| Formula | Symmetry | Theory | Result |
|---|---|---|---|
| RbSnInCl₆ | No. 149 | PET-OMAD-S (machine-learned potential) | elastic constant C44 5.75 GPa; Poisson's ratio (Hill average) 0.376; longitudinal speed of sound in a polycrystal 2.480 km/s; transverse speed of sound in a polycrystal 1.104 km/s; elastic Debye temperature 115.5 K |
| Hg2CuTi-type Mn₂CoGe | - | PBEsol+DMFT | largest lasting moment of a d shell in the paramagnet 2.790 μB; largest instantaneous moment of a d shell 3.112 μB |